{"formula": "tetragonal NiFeHfSi2", "sg": "I-4m2", "case": "-1.6% uniaxial strain along [001]", "xc": "HSE06 hybrid DFT", "density of states within about 0.2 eV of the Fermi level [states/eV per atom]": 0.294, "energy relative to the unstrained cell [meV/atom]": 2.964, "uniaxial stress, positive in tension [GPa]": -4.687}